First-principles data

Calculations on acetylacetone (enol) adsorbed on bare MgO(100) (coverage 0.71 per nm², intact) with r²SCAN+rVV10 (remark: at best metastable, as a reacted form is lower in r2SCAN+rVV10) yield a net Bader charge on the adsorbate of -0.08 e and a vacuum level shift on adsorption of -0.64 eV.

Calculations on TiF4 on low-cristobalite SiO2(101) with OSiMe3 and OH densities of 2.4 and 2.4 per nm², respectively (adsorbed without dissociation, 0.61/nm²) with r²SCAN+rVV10 (remark: distant slab atoms move, so it may depend on the cell's size; one of several forms of this termination) yield a net Bader charge on the adsorbate of -0.08 e and a vacuum level shift on adsorption of 0.34 eV.